Calculated properties

Compound; Symmetry; System; Functional; Remark; Substitution energy [eV]
GaInSb2; Cm, monoclinic; Pb substitutional on Ga (6-fold site), 1 in 8; PET-MAD-S 1.6 (machine-learned potential); -; -0.10
GeSiW; Amm2, orthorhombic; Ga substitutional on Ge (next to 5 Ge and 5 W), 1 in 8; r²SCAN; -; -0.37
MoN; Amm2, orthorhombic; Nb substitutional on Mo, under -3% of biaxial strain in the (10-10) plane, 1 in 16; GGA-PBE; doubtful: it includes the strain energy of another functional's geometry; -1.58
GeSi; P-3m1, trigonal; B substitutional on Si (next to 4 Si), under -1.2% of biaxial strain in the (0001) plane, 1 in 16; PET-MAD-S 1.6 (machine-learned potential); -; 0.69